First-principles data

crystal & case & theory & remark & reaction enthalpy at 298 K [eV] \\
\hline
heterogeneous reaction RhH(PF$_3$)$_4$(gas) + 2 O$_2$(gas) → Rh(solid) + 4 POF$_3$(gas) + 1/2 H$_2$(gas) & - & CCSD(T) with measured sublimation enthalpies & - & -10.64 \\
reaction Ti(N(CH3)2)4(g) + 2 SiHCl3(g) → TiSi2(s) + 4 CH3NCH2(g) + 6 HCl(g) & - & ωB97M-V with measured sublimation enthalpies and rev-vdW-DF2's formation energy of the solid & this method missed its lab check & 8.24 \\
reaction 3 MoO2F2(g) + 4 CO(g) → Mo(s) + 2 MoOF3(g) + 4 CO2(g) & - & ωB97M-V with measured sublimation enthalpies & this method missed its lab check & -2.80 \\
reaction NiCp2(g) + SiH3CH3(g) → NiSi(s) + 11/5 CpH(g) + 7/5 H2(g) & - & CCSD(T) with measured sublimation enthalpies and rev-vdW-DF2's formation energy of the solid & - & -0.55 \\
reaction Ru(PhEt)(chd)(g) + 16 N2O(g) → Ru(s) + C6H6(g) + 8 CO2(g) + 6 H2(g) + 16 N2(g) & PhEt: ethylbenzene, chd: 1,3-cyclohexadiene & ωB97M(2) with measured sublimation enthalpies & the same calculation in ωB97M-V missed its lab check & -46.87 \\
the reaction 4/3 AlH3(N(CH3)3)(g) + 1/2 [RhCl(CO)2]2(g) → RhAl(s) + 1/3 AlCl3(g) + 4/3 N(CH3)3(g) + 2 CO(g) + 2 H2(g) & - & ωB97M(2) with measured sublimation enthalpies and rev-vdW-DF2's formation energy of the solid & the same calculation in ωB97M-V missed its lab check & -1.85 \\
reaction 2 Ru(dmbd)(CO)3(g) + 3 SiCl4(g) + 4 H2(g) → Ru2Si3(s) + 4 CH3CCH(g) + 6 CO(g) + 12 HCl(g) & dmbd: 2,3-dimethylbutadiene & ωB97M-V with measured sublimation enthalpies and rev-vdW-DF2's formation energy of the solid & this method missed its lab check & 15.83 \\
the reaction TiCl4(g) + 7/2 [AlH(CH3)2]2(g) → TiAl2(s) + 4 Al(CH3)2Cl(g) + AlH2(CH3)(g) + 5 CH4(g) & - & CCSD(T) with measured sublimation enthalpies and rev-vdW-DF2's formation energy of the solid & - & -1.81 \\
reaction Pt(CH3)2(CO)2(g) + SiH3CH3(g) → PtSi(s) + 2 CO(g) + 3/2 H2(g) + 3 CH3(g) & - & CCSD(T) with measured sublimation enthalpies and rev-vdW-DF2's formation energy of the solid & - & 3.60 \\
the reaction 2 Ni(acac)2(g) + SiHCl3(g) + 3 H2(g) → Ni2Si(s) + 4 CH3C(O)CHCCH2(g) + 3 HCl(g) + 4 H2O(g) & acac: acetylacetonate & ωB97M(2) with measured sublimation enthalpies and rev-vdW-DF2's formation energy of the solid & the same calculation in ωB97M-V missed its lab check & 7.93 \\
reaction 3 Mo(N(CH3)2)4(g) + 1/2 Si2Cl6(g) → Mo3Si(s) + 12 CH3NCH2(g) + 9/2 H2(g) + 3 HCl(g) & - & ωB97M(2) with measured sublimation enthalpies and rev-vdW-DF2's formation energy of the solid & the same calculation in ωB97M-V missed its lab check & 7.83 \\
the reaction 3 Rh(acac)(CO)2(g) + 4 SiH3N(CH3)2(g) → Rh3Si4(s) + 4 CH3NCH2(g) + 3 CH3CCH(g) + 3 CH2CO(g) + 6 CO(g) + 13/2 H2(g) + 3 H2O(g) & acac: acetylacetonate & ωB97M-V with measured sublimation enthalpies and rev-vdW-DF2's formation energy of the solid & this method missed its lab check & 9.08 \\
reaction TaI5(g) + 2 SiCl4(g) + 13/2 H2(g) → TaSi2(s) + 8 HCl(g) + 5 HI(g) & - & ωB97M-V with measured sublimation enthalpies and rev-vdW-DF2's formation energy of the solid & this method missed its lab check & 6.99 \\
reaction CoCp2(g) + 47/14 Al(CH3)3(g) → CoAl(s) + 33/14 Al(CH3)2Cp(g) + 25/7 CH4(g) & - & ωB97M-V with measured sublimation enthalpies and rev-vdW-DF2's formation energy of the solid & this method missed its lab check & -3.82 \\
the reaction TiCl4(g) + 7/2 [AlI3]2(g) + 13/2 H2(g) → Al3Ti(s) + 4 AlClI2(g) + 13 HI(g) & - & ωB97M-V with measured sublimation enthalpies and rev-vdW-DF2's formation energy of the solid & this method missed its lab check & 13.81 \\
reaction 1/2 [IrCl3]2(g) + 3/2 HCHO(g) → Ir(s) + 3/2 CO(g) + 3 HCl(g) & - & ωB97M-V with measured sublimation enthalpies & this method missed its lab check & -2.46 \\
Mo(C$_6$H$_6$)$_2$(g) + 2 SiCl$_4$(g) + 4 H$_2$(g) → MoSi$_2$(s) + 2 C$_6$H$_6$(g) + 8 HCl(g) & - & CCSD(T) with measured sublimation enthalpies and rev-vdW-DF2's formation energy of the solid & - & 2.65 \\
reaction Ni(iPr-dad)2(g) + AlI3(g) → NiAl(s) + 6 C2H2(g) + 4 HCN(g) + 13/2 H2(g) + 3 HI(g) & iPr-dad: 1,4-diisopropyl-1,4-diazabutadiene & ωB97M-V with measured sublimation enthalpies and rev-vdW-DF2's formation energy of the solid & this method missed its lab check & 21.87 \\
the reaction WCl6(g) + 7/2 SiH3N(CH3)2(g) → WSi2(s) + 3/2 SiCl4(g) + 7/2 HN(CH3)2(g) + 7/2 H2(g) & - & ωB97M-V with measured sublimation enthalpies and rev-vdW-DF2's formation energy of the solid & this method missed its lab check & -5.39 \\